Task: estimate the r2SCAN+rVV10 result for a NbIr₃(111)/SnSe(100) [Pnma] stack (remark: this method failed a lab check: work of separation).
Answer: work of interfacial separation 1.87 J/m2

Task: estimate the r2SCAN+rVV10 result for a Hf₂Ge(101)/CaHCl(001) stack.
Answer: shortest nearest-neighbor distance across the interface 2.63 Å and potential step due to the interface dipole 0.63 eV

Task: estimate the DFT (r2SCAN) result for Pt in place of Ni at the interface of NiSi2(111) on Si(111), type A (0.49×10¹⁴ per cm²) (remark: an idealized interface; this method failed its lab check).
Answer: ΔE_seg (NiSi₂ bulk → interface) -0.24 eV and electron Schottky barrier height shift, doped minus undoped 0.00 eV

Q: What does r2SCAN+rVV10 give for a Hf₃AlN(001)/InGaAs₂(112) [zincblende (110)] stack (remark: this method failed a lab check: work of separation)?
A: The work of interfacial separation is 2.07 J/m2.

Task: estimate the r2SCAN+rVV10 result for an InTaO₄(110)/Sc₂S₃(001) stack.
Answer: work of interfacial separation 0.87 J/m2, shortest nearest-neighbor distance across the interface 2.03 Å and potential step due to the interface dipole 0.05 eV

Q: What does r2SCAN with HSE06 band edges give for a film of YIn₃ on InP(001) (remark: this method failed its lab check)?
A: The Ec − EF at the interface is -0.02 eV and the EF − Ev at the interface is 1.35 eV.

Task: estimate the r2SCAN with HSE06 band edges result for TaGe2 on InGaP2(001) (remark: this method failed a lab check: a barrier's change between two contacts on one III–V crystal; this method failed a lab check: a barrier's change between two nitrides or other such compounds on Si or Ge).
Answer: Ec − EF at the interface 0.88 eV and EF − Ev at the interface 0.85 eV

Q: What does r2SCAN+rVV10 give for a Pd₂B(010)/CaTe(100) stack (remark: this method failed a lab check: work of separation)?
A: The work of interfacial separation is 1.12 J/m2.